| Compound | Symmetry | Case | Functional | Remark | Result |
|---|---|---|---|---|---|
| NaAlGe | P4/nmm | r2SCAN-relaxed structure | LAK | - | G/A (ballistic) across (001) 0.0181 ×10¹⁵ S/m²; G/A (ballistic) across (100) 0.0933 ×10¹⁵ S/m²; G/A (ballistic) across (110) 0.103 ×10¹⁵ S/m²; G/A (ballistic) across (101) 0.0836 ×10¹⁵ S/m²; G/A (ballistic) across (111) 0.0965 ×10¹⁵ S/m² |
| bare Cu(111) | - | reaction BuCCH → C6H9* + H* (by C-H scission; BuCCH = 1-hexyne), 0.88 nm² cell | RPBE//r²SCAN+rVV10 | r2SCAN+rVV10 missed its lab check on barriers | transition-state energy relative to the adsorbed state 1.58 eV; apparent activation energy relative to the separated reactants 1.39 eV |